Crystal & System & Method & Remark & In 3d BE shift vs. mean In BE of the defect-free film [eV] \\
\hline
non-crystalline In-Ga oxide of metal composition In:Ga = 2:1 & In atom (with a share of the trapped electrons; neighbours O at 2.08, 2.11, 2.50 and 2.56 Å; nearest metal In at 2.97 Å; 1.64 Å from the defect) at an O vacancy (charge 0; the missing O was bonded to 4 In; nearest metals In at 1.6 Å, In at 2.2 Å, In at 2.2 Å, In at 2.6 Å and In at 3.6 Å) & HSE06 ΔSCF on r2SCAN geometries & not checked against measurements; a learned potential made the glass & -0.29 \\
amorphous InGaZnO₄ with a low mass density of 5.53 g cm⁻³ & In atom (with a share of the trapped electrons; neighbours O at 2.08, 2.26, 2.28, 2.37 and 2.38 Å; nearest metal Ga at 2.72 Å; 1.91 Å from the defect) at an O vacancy (charge 0; the missing O was bonded to 2 In and 2 Ga; nearest metals Ga at 1.8 Å, In at 1.9 Å, Ga at 2.4 Å, In at 2.6 Å and Ga at 3.4 Å) & HSE06 ΔSCF on r2SCAN geometries & not checked against measurements; a learned potential made the glass & -0.46 \\